Computed values

At the PET-MAD-S 1.6 (machine-learned potential) level, a sheet of ZrTe2 (P-3m1) (1 layer) (remark: doubtful: it includes the strain energy of another functional's geometry) shows a heat of formation of -1.04 eV per atom.

According to DFT (PBE), HfNbAlC (P$\bar{3}$m1, trigonal) has a heat of formation of -0.65 eV per atom.

According to MACE-MPA-0 (machine-learned potential), ordered In$_{0.5}$Ga$_{0.5}$Sb (P3m1, trigonal) has a heat of formation of -0.13 eV per atom.

At the DFT (PBE) level, ScGa3Al4N8 (R-3m) shows a heat of formation of -0.80 eV per atom.